{"formula": "Cl* on Mo(111)", "case": "Cl coverage 1.9 atoms/nm², lowest-energy site", "xc": "rev-vdW-DF2", "frozen-host frequency of the lowest-lying of the three vibrational modes of the chlorine atom [1/cm]": 63, "ν_mid(Cl) (middle of 3 modes, fixed host) [1/cm]": 79, "highest of the three vibrational frequencies of Cl (host atoms fixed) [1/cm]": 237}
{"formula": "added chlorine atom in amorphous W4N", "case": "in one cell, at the most stable site, with nearby atoms W 2.39, W 2.43, W 2.53, W 2.54, W 2.55, W 2.61, W 2.95 Å away", "xc": "r²SCAN", "remark": "a most stable site has a host atom moved to another place, and a lower one may have been missed; a learned potential made the glass", "Cl vib. freq. (lowest of 3, fixed host) [1/cm]": 270, "ν2 of Cl (fixed host, ν1 ≤ ν2 ≤ ν3) [1/cm]": 315, "highest of the three Cl vibrational frequencies with host atoms fixed [1/cm]": 345}